r2SCAN+rVV10 on rev-vdW-DF2 geometries run on W(110) (clean surface), ordered monolayer of the carboxylic acid C9H18O2 (R-COOH → RCOO* + ½ H2, R = octyl) (remark: not checked against measurements; a small difference, which magnifies errors; at one density or more, a carboxylate has bent over, and binds through its carbon too) finished: energy change per molecule added on taking the packing density from 3.54 to 4.04 per nm² (negative if energy is released) = -1.8 eV, energy change per molecule added on taking the packing density from 4.04 to 4.72 per nm² (negative if energy is released) = -3.1 eV
r2SCAN+rVV10 on rev-vdW-DF2 geometries run on bare Cu(111), ordered monolayer of the amine C10H6F17N (R-NH2 → RNH2*, R = 1H,1H,2H,2H-perfluorodecyl) (remark: not checked against measurements; a small difference, which magnifies errors) finished: energy change per molecule added on taking the packing density from 2.60 to 3.04 per nm² (negative if energy is released) = -2.6 eV, energy change per molecule added on taking the packing density from 3.04 to 3.64 per nm² (negative if energy is released) = -1.0 eV
optB88-vdW//r2SCAN+rVV10 run on amorphous Al2O3 surface bearing 7.2 OH groups per nm², inhibitor layer of CF3COOH (bound by CF3COOH + OH* → C2O2F3* + H2O), 1.11 nm² of surface per supercell (remark: r2SCAN+rVV10 missed its lab check on layers' densities and losses; one patch of a glass that a learned potential made; the slab has a lower form) finished: ΔE_rxn per added molecule, 0 → 0.9 nm⁻² = -0.95 eV, ΔE_rxn per added molecule, 0.9 → 1.8 nm⁻² = -0.93 eV, ΔE_rxn per added molecule, 1.8 → 2.7 nm⁻² = -0.44 eV, ΔE_rxn per added molecule, 2.7 → 3.6 nm⁻² = -0.31 eV, ΔE_rxn per added molecule, 3.6 → 4.5 nm⁻² = 0.07 eV
rev-vdW-DF2//r2SCAN+rVV10 run on amorphous HfO2 surface bearing 6.7 OH groups per nm², inhibitor layer of hexanethiol (bound by HexSH + OH* → C6H13S* + H2O), 1.19 nm² of surface per supercell (remark: r2SCAN+rVV10 missed its lab check on layers' densities and losses; one patch of a glass that a learned potential made) finished: ΔE_rxn per added molecule, 0 → 0.8 nm⁻² = -0.27 eV, ΔE_rxn per added molecule, 0.8 → 1.7 nm⁻² = -0.28 eV, ΔE_rxn per added molecule, 1.7 → 2.5 nm⁻² = 0.15 eV, ΔE_rxn per added molecule, 2.5 → 3.3 nm⁻² = -0.24 eV
r2SCAN+rVV10 run on methyl-functionalized amorphous SiO2 (model of SiOCH) with 2.8 Si-CH3/nm² and 1.4 OH/nm², inhibitor layer of acetic acid (bound by AcOH + OH* → C2H3O2* + H2O), 1.45 nm² of surface per supercell (remark: this method missed its lab check on layers' densities and losses; another form might fill its gaps; one patch of a glass that a learned potential made; the slab may have a lower form) finished: ΔE_rxn per added molecule, 0 → 0.7 nm⁻² = 0.01 eV, ΔE_rxn per added molecule, 0.7 → 1.4 nm⁻² = 0.78 eV
optB88-vdW on rev-vdW-DF2 geometries run on bare rutile SnO2(110), ordered monolayer of the phosphonic acid C18H39O3P (R-PO(OH)2 → RPO3H* + H*, R = octadecyl, H* on a surface anion) (remark: not checked against measurements; sensitive to the slab's thickness; a small difference, which magnifies errors; at one density or more, not every molecule is bonded to the surface; at one density or more, protons moved, so the layer isn't quite the equation's product; at one density or more, a proton has passed between the heads, so the equation gives their average form) finished: energy change per molecule added on taking the packing density from 3.11 to 4.66 per nm² (negative if energy is released) = -3.5 eV
optB88-vdW on rev-vdW-DF2 geometries run on clean Cu2O(111), ordered monolayer of the amine C18H39N (R-NH2 → RNH2*, R = octadecyl) (remark: not checked against measurements; a non-stoichiometric surface may be more stable; a small difference, which magnifies errors; at one density or more, not every molecule is bonded to the surface; at one density or more, includes a rearrangement of the surface) finished: energy change per molecule added on taking the packing density from 3.23 to 4.84 per nm² (negative if energy is released) = -2.8 eV
optB88-vdW//r2SCAN+rVV10 run on bare (0001) face of ruthenium, inhibitor layer of phenylphosphonic acid (bound by PhPO3H2 → PC6H6O3* + ½ H2), 1.57 nm² of surface per supercell (remark: r2SCAN+rVV10 missed its lab check on layers' densities and losses) finished: ΔE_rxn per added molecule, 0 → 0.6 nm⁻² = -3.72 eV, ΔE_rxn per added molecule, 0.6 → 1.3 nm⁻² = -3.63 eV, ΔE_rxn per added molecule, 1.3 → 1.9 nm⁻² = -3.62 eV, ΔE_rxn per added molecule, 1.9 → 2.5 nm⁻² = -1.16 eV
optB88-vdW//r2SCAN+rVV10 run on bare (110) face of molybdenum, inhibitor layer of butylphosphonic acid (bound by BuPO3H2 → PC4H10O3* + ½ H2), 1.54 nm² of surface per supercell (remark: r2SCAN+rVV10 missed its lab check on layers' densities and losses) finished: ΔE_rxn per added molecule, 3.9 → 4.6 nm⁻² = -3.29 eV, ΔE_rxn per added molecule, 4.6 → 5.2 nm⁻² = -2.11 eV
r2SCAN+rVV10 on rev-vdW-DF2 geometries run on clean (001) surface of monoclinic WO3, ordered monolayer of the phosphonic acid C12H11O3P (R-PO(OH)2 → RPO3H* + H*, R = biphenyl-4-yl, H* on a surface anion) (remark: not checked against measurements; a small difference, which magnifies errors; at one density or more, protons moved, so the layer isn't quite the equation's product) finished: energy change per molecule added on taking the packing density from 1.84 to 3.69 per nm² (negative if energy is released) = -3.0 eV
HSE06-D3(BJ)//r2SCAN+rVV10 run on non-crystalline Si3N4 with 4.3 surface NH2 and 4.3 surface NH per square nanometer, inhibitor layer of butanal (bound by butanal → C4H8O*, opening a bond of the surface), 1.16 nm² of surface per supercell (remark: r2SCAN+rVV10 missed its lab check on layers' densities and losses; one more molecule would fit; one patch of a glass that a learned potential made; the slab has a lower form; this layer may not form) finished: ΔE_rxn per added molecule, 0 → 0.9 nm⁻² = -1.67 eV, ΔE_rxn per added molecule, 0.9 → 1.7 nm⁻² = -0.98 eV
optB88-vdW on rev-vdW-DF2 geometries run on clean TiN(100), ordered monolayer of the amine C6H7N (R-NH2 → RNH2*, R = phenyl) (remark: not checked against measurements; a small difference, which magnifies errors) finished: energy change per molecule added on taking the packing density from 3.20 to 3.74 per nm² (negative if energy is released) = -0.8 eV, energy change per molecule added on taking the packing density from 3.74 to 4.48 per nm² (negative if energy is released) = -0.8 eV
ωB97M-V//r2SCAN+rVV10 run on amorphous Ta2O5 surface bearing 4.7 OH groups per nm², inhibitor layer of pyridine (bound by pyridine → pyridine*), 1.27 nm² of surface per supercell (remark: r2SCAN+rVV10 missed its lab check on layers' densities and losses; one patch of a glass that a learned potential made; the slab has a lower form) finished: ΔE_rxn per added molecule, 0 → 0.8 nm⁻² = -1.54 eV
rev-vdW-DF2 run on clean TiO2 anatase (101), ordered monolayer of the amine C4H11N (R-NH2 → RNH2*, R = butyl) (remark: not checked against measurements; a small difference, which magnifies errors) finished: energy change per molecule added on taking the packing density from 2.58 to 3.45 per nm² (negative if energy is released) = -1.4 eV, energy change per molecule added on taking the packing density from 3.45 to 5.17 per nm² (negative if energy is released) = -1.2 eV